formula; system; functional; remark; result
clean α-Al2O3(0001) slab; "C atom (bonded to N and 3 C; C-N 1.50 Å, C-C 1.52 to 1.53 Å) of intact adsorbed W(NtBu)2(NMe2)2, 0.73 nm⁻² coverage"; PBEsol ΔSCF on r2SCAN+rVV10 geometries; its lab check passed, but had no case like this; C 1s core-level binding energy (CLBE, from the surface's pre-adsorption vacuum level, aligned to one measured peak) 291.37 eV
α-cristobalite SiO2(101) with 2.4 OSiMe3 and 2.4 OH per nm²; "C atom (bonded to 3 H and Al; one of 2 alike) of intact adsorbed AlMe2Cl, coverage 0.61 per nm²"; HSE06 ΔSCF on r2SCAN+rVV10 geometries; "its lab check passed, but had no case like this; one of several forms of this termination"; C 1s core-level binding energy (CLBE, from the surface's pre-adsorption vacuum level, aligned to one measured peak) 288.06 eV
Si(100)-(2×1), with one Cl on each dimer atom; "C atom (in CH3; bonded to 3 H, and to Si of the surface) of reacted InMe3 (split into C2H6ClIn (with Cl from the slab, with no bond to the surface) and CH3 (on Si)), coverage 0.85 per nm²"; PBEsol ΔSCF on r2SCAN+rVV10 geometries; "its lab check passed, but had no case like this; other products may be lower"; C 1s core-level binding energy (CLBE, from the surface's pre-adsorption vacuum level, aligned to one measured peak) 289.36 eV
hydroxylated m-HfO2(-111) with terminal and bridging OH coverages of 2.3 and 2.3 nm⁻²; C atom (bonded to 2 O and C) of intact adsorbed acetic acid, 0.76 nm⁻² coverage; PBEsol ΔSCF on r2SCAN+rVV10 geometries; "its lab check passed, but had no case like this; at best metastable, as a reacted form is lower; less sure, as electrons probably drifted into a level that the hole pulls down"; C 1s core-level binding energy (CLBE, from the surface's pre-adsorption vacuum level, aligned to one measured peak) 294.14 eV
bare Mo(110) surface; "C atom (in CH3; bonded to 3 H, and to 3 Mo of the surface) of the adsorbed product of the step InMe3 → InMe2* + Me*, 0.89 nm⁻² coverage"; r2SCAN ΔSCF on r2SCAN+rVV10 geometries; "its lab check passed, but had no case like this; the product may have lower forms"; binding energy Eb of the carbon 1s level with respect to the Fermi energy after calibration to one experimental line 284.20 eV
bare Ru(0001) surface; "C atom (in CH3; bonded to 3 H, and to 3 Ru of the surface) of reacted SiMe3(OEt) (split into C4H11OSi (on Ru) and CH3 (on Ru)), 0.99 nm⁻² coverage"; r2SCAN ΔSCF on r2SCAN+rVV10 geometries; "its lab check passed, but had no case like this; other products may be lower"; binding energy Eb of the carbon 1s level with respect to the Fermi energy after calibration to one experimental line 284.07 eV